Computed values

formula; symmetry; method; remark; result
O2 Sn1 Zr2; I4/mmm, #139; r²SCAN+rVV10; -; "elongation of the Wulff shape 1; flatness of the equilibrium crystal shape 1.05; dominant facet family's share of the equilibrium crystal shape (ECS) area 33 %; Wulff-averaged surface energy 1.335 J/m2; 5 nm particle formation energy -2.241 eV/atom; degree of sphericity of the equilibrium crystal habit 0.95"
AlB2; P6/mmm; r2SCAN meta-GGA; -; "elongation of the Wulff shape 1; flatness of the equilibrium crystal shape 1.56; dominant facet family's share of the equilibrium crystal shape (ECS) area 44 %; Wulff-averaged surface energy 1.45 J/m2; 5 nm particle formation energy 0.055 eV/atom; degree of sphericity of the equilibrium crystal habit 0.92"
ScMoO4; Pbcn; r2SCAN meta-GGA; -; "elongation of the Wulff shape 1.194; flatness of the equilibrium crystal shape 1.09; dominant facet family's share of the equilibrium crystal shape (ECS) area 49 %; Wulff-averaged surface energy 1.02 J/m2; 5 nm particle formation energy -2.713 eV/atom; degree of sphericity of the equilibrium crystal habit 0.93"
Cd2 In6 Na1; P4₂/mnm, #136; r²SCAN+rVV10; -; "elongation of the Wulff shape 1.04; flatness of the equilibrium crystal shape 1; dominant facet family's share of the equilibrium crystal shape (ECS) area 47 %; Wulff-averaged surface energy 0.51 J/m2; 5 nm particle formation energy 0.059 eV/atom; degree of sphericity of the equilibrium crystal habit 0.95"
Mn1 O7 Te1 V2; P1̄, #2; r2SCAN meta-GGA; -; "elongation of the Wulff shape 1.3; flatness of the equilibrium crystal shape 2.196; dominant facet family's share of the equilibrium crystal shape (ECS) area 56 %; Wulff-averaged surface energy 0.50 J/m2; 5 nm particle formation energy -2.079 eV/atom; degree of sphericity of the equilibrium crystal habit 0.76"
Cu1 Ga2 Nb1; P4/mmm, #123; r²SCAN+rVV10; -; "elongation of the Wulff shape 1.12; flatness of the equilibrium crystal shape 1; dominant facet family's share of the equilibrium crystal shape (ECS) area 41 %; Wulff-averaged surface energy 2.018 J/m2; 5 nm particle formation energy -0.103 eV/atom; degree of sphericity of the equilibrium crystal habit 0.96"
Hf2 N3 Na1; P3̄m1, #164; r2SCAN meta-GGA; -; "elongation of the Wulff shape 1; flatness of the equilibrium crystal shape 1.465; dominant facet family's share of the equilibrium crystal shape (ECS) area 63 %; Wulff-averaged surface energy 1.33 J/m2; 5 nm particle formation energy -1.515 eV/atom; degree of sphericity of the equilibrium crystal habit 0.84"
Bi4 Hg3 Sb2; P1̄, #2; r²SCAN+rVV10; -; "elongation of the Wulff shape 1.14; flatness of the equilibrium crystal shape 1.06; dominant facet family's share of the equilibrium crystal shape (ECS) area 18 %; Wulff-averaged surface energy 0.457 J/m2; 5 nm particle formation energy 0.162 eV/atom; degree of sphericity of the equilibrium crystal habit 0.94"
Ga1 Sb3 Zr2; P4̄m2, #115; r2SCAN meta-GGA; -; "elongation of the Wulff shape 1; flatness of the equilibrium crystal shape 1.32; dominant facet family's share of the equilibrium crystal shape (ECS) area 24 %; Wulff-averaged surface energy 1.01 J/m2; 5 nm particle formation energy -0.479 eV/atom; degree of sphericity of the equilibrium crystal habit 0.94"
Hf1 Mo5 Ta4; P4/mmm, #123; r2SCAN meta-GGA; -; "elongation of the Wulff shape 1; flatness of the equilibrium crystal shape 1.065; Wulff-averaged surface energy 2.75 J/m2; 5 nm particle formation energy 0.225 eV/atom; degree of sphericity of the equilibrium crystal habit 0.95"
Ge1 Mg4 Si1; R3̄m, #166; r²SCAN+rVV10; -; "elongation of the Wulff shape 1; flatness of the equilibrium crystal shape 1; dominant facet family's share of the equilibrium crystal shape (ECS) area 75 %; Wulff-averaged surface energy 0.77 J/m2; 5 nm particle formation energy -0.134 eV/atom; degree of sphericity of the equilibrium crystal habit 0.846"
Ba1 Nd2 O5 Zn1; I4/mcm, #140; r2SCAN meta-GGA; -; "elongation of the Wulff shape 1; flatness of the equilibrium crystal shape 1.04; dominant facet family's share of the equilibrium crystal shape (ECS) area 27 %; Wulff-averaged surface energy 1.15 J/m2; 5 nm particle formation energy -2.907 eV/atom; degree of sphericity of the equilibrium crystal habit 0.958"
Cs2MnF4; I4/mmm; r²SCAN+U; -; "elongation of the Wulff shape 1; flatness of the equilibrium crystal shape 2.62; dominant facet family's share of the equilibrium crystal shape (ECS) area 59 %; Wulff-averaged surface energy 0.22 J/m2; 5 nm particle formation energy -2.962 eV/atom; degree of sphericity of the equilibrium crystal habit 0.75"
La4 N3; R3̄m, #166; r²SCAN+D4; -; "elongation of the Wulff shape 1; flatness of the equilibrium crystal shape 1.23; dominant facet family's share of the equilibrium crystal shape (ECS) area 43 %; Wulff-averaged surface energy 0.79 J/m2; 5 nm particle formation energy -1.248 eV/atom"
wolframite-type ScNbO4; P2/c; r2SCAN meta-GGA; -; "elongation of the Wulff shape 1.225; flatness of the equilibrium crystal shape 1.2; dominant facet family's share of the equilibrium crystal shape (ECS) area 23 %; Wulff-averaged surface energy 1.15 J/m2; 5 nm particle formation energy -3.264 eV/atom; degree of sphericity of the equilibrium crystal habit 0.93"
YMoC2; Pnma; r2SCAN meta-GGA; with most of the surface rearranged; "elongation of the Wulff shape 1.03; flatness of the equilibrium crystal shape 1.05; dominant facet family's share of the equilibrium crystal shape (ECS) area 54 %; Wulff-averaged surface energy 1.718 J/m2; 5 nm particle formation energy -0.181 eV/atom; degree of sphericity of the equilibrium crystal habit 0.93"